Ac₂TeSe (space group R3̄m) was studied in r2SCAN+rVV10, where its B0 equals 62 GPa.